HSE06-D3(BJ)//r2SCAN+rVV10 with a CCSD(T) cluster correction gives the etch step (*N)2SiF2 + H2O(g) → (*N)SiF2(OH) + *NH (H2O breaking the Si-N back bond; once the site has reacted with 1 HF) on β-Si3N4(10-10) with 4.5 NH2 and 4.5 NH per nm² (1.32 nm² cell) (remark: r2SCAN+rVV10 missed its lab check on barriers; a lower path may exist) an E(TS) − E(adsorbed reactants) of 2.20 eV, a transition-state energy relative to the separated reactants of 1.55 eV and a reverse barrier of 1.89 eV.
HSE06-D3(BJ)//r2SCAN+rVV10 with a CCSD(T) cluster correction gives the etch step (*O)3Si(OCH3) + HF(g) + H2O(g) → (*O)3SiF + CH3OH(g) + H2O(g) (HF replacing OCH3, with H2O as the proton's relay) on α-cristobalite SiO2(101) with 4.9 OCH3 per nm² (1.63 nm² cell) (remark: r2SCAN+rVV10 missed its lab check on barriers) an E(TS) − E(adsorbed reactants) of 1.12 eV, a transition-state energy relative to the separated reactants of 0.12 eV, a reverse activation energy relative to the adsorbed products of 0.35 eV and an overall activation energy (maximum energy rise from any state to any later state, desorption included) of 1.12 eV.
rev-vdW-DF2//r2SCAN+rVV10 predicts that the reaction Sb(CH3)3(g) → Sb(CH3)2* + CH3* (dissociative adsorption) at the two atoms of one dimer (bare Si and bare Si) on otherwise H-passivated Si(001)-(2 × 1) surface (2.36 nm² surface cell) (remark: r2SCAN+rVV10 missed its lab check on barriers) has an E(TS) − E(adsorbed reactants) of 1.31 eV, a transition-state energy relative to the separated reactants of -0.06 eV and a reverse barrier of 2.81 eV.
RPBE//r2SCAN+rVV10 gives the reaction GeCl3* + H* → GeCl2* + HCl(g) (elimination from an adsorbed fragment; the group's Cl leaves with the other site's H) at two bonded surface atoms (Ge-GeCl3 and Ge-H) on otherwise H-saturated Ge(110) (surface cell area 1.36 nm²) (remark: not checked against measurements) an activation energy of 1.53 eV, a reverse activation energy from the adsorbed products of 0.08 eV and an overall activation energy, largest rise from any state to a later one, with desorption included of 1.53 eV.